Calculated properties

crystal; symmetry; theory; average electron effective mass [m_0]
CsV(SO4)2; P-3; r2SCAN+U; 6.60
C₁₆H₂₀N₂O₆; P1̄, No. 2; r2SCAN+rVV10; 6.20
Au₂BrCs₃; Immm, No. 71; r2SCAN; 0.58
H₈MgNa₆; Fm3̄m, No. 225; r2SCAN; 1.10
NaP₂Se₆V; C2, No. 5; r2SCAN+rVV10; 2.80
KSn2(AsO4)3; R-3c; r2SCAN; 0.35
Co₅RbS₈; C2/m, No. 12; r2SCAN; 2.00
H₄SeSi; Amm2, No. 38; r2SCAN+rVV10; 0.34
NaInS2; R-3m; r2SCAN; 0.44
SbB3O6; C2; r2SCAN; 0.91
HgZnS2; P-4m2; r2SCAN; 0.12
Al₂NiS₄; R3̄m, No. 166; r2SCAN+rVV10; 2.40